First-principles data

LDA against the same mixture predicts that ordered Ba0.5Sr0.5ZrO3 (Imm2, No. 44) (compare: mixture) has a ΔE_LDA vs. competing-phase mixture of 11 meV atom⁻¹.
LDA against the same mixture gives Ta2CN2 (P-3m1, No. 164) (compare: mixture) a ΔE_LDA vs. competing-phase mixture of 442 meV atom⁻¹.
LDA against the same mixture gives Li2Pd2Sn (R3m, No. 160) (compare: mixture) a ΔE_LDA vs. competing-phase mixture of 20 meV atom⁻¹.
LDA against the same mixture gives Li7Rh (Pmna, No. 53) (compare: mixture) a ΔE_LDA vs. competing-phase mixture of 26 meV atom⁻¹.